First-principles data

At the MACE-MPA-0 (machine-learned potential) level, Ti2RuNiP2 in I-42d shows a ΔEf of -0.70 eV atom⁻¹.

At the optB88-vdW level, BaLaFeO4 in I4mm shows a density of electronic states g(E) within roughly 0.2 eV on either side of the Fermi level of 0.469 states/eV per atom, a spin polarization P close to the Fermi level of -58.40 % and a maximum atom-resolved spin moment of 3.238 Bohr magnetons.

At the DFT (PBEsol) level, Ru3Pt2NiAl2 in P4/mmm shows a V/N of 13.3 A^3/atom.

According to WC, BaAg2SiSe2Te2 in Fmm2 (remark: doubtful: the gap is so narrow that the bands may be inverted) has a hole effective mass (harmonic mean over directions) of 0.389 m0.

According to rVV10, C2H6Se6 in P21/c (-1% uniaxial strain along [010]) has a me* of 1.26 m0.

At the OFR2 level, HfAlIr2 in Fm-3m shows a density of electronic states g(E) within roughly 0.2 eV on either side of the Fermi level of 0.885 states/eV per atom and an average Fermi velocity of 3.301 10⁵ m/s.

At the r2SCAN meta-GGA level, Zn3SeTe2 in C222 (remark: doubtful) shows a hole effective mass (harmonic mean over directions) of 0.340 m0.

According to SevenNet-0 (machine-learned potential), VCu8 in I4/mmm (+3% uniaxial strain along [001]) (remark: not the ground state) has a V/N of 12.1 A^3/atom.

At the r2SCAN meta-GGA level, Rh4Ni3 in Cm (at 5 GPa) shows a cell parameter a of 8.259 angstrom, a lattice parameter b of 3.651 angstrom, a c-axis lattice parameter of 5.790 angstrom, a volumetric mass density of 11.29 g/cm3, a ⟨dNN⟩ of 2.543 angstrom and a shortest Ni–X distance (X in the first shell) of 2.518 angstrom.

At the PBEsol+D3(BJ) level, K2CaPbI6 in Fm-3m (on the lattice of K2CaPbBr6) shows a me* of 0.28 m0.

According to PET-MAD-S 1.6 (machine-learned potential), In2GaP3 in Immm has a bulk modulus of 82 GPa.

According to rMS-RPBEl, Fe5Pb2Ge in I4/mmm has a calculated energy band gap of 0.00 eV.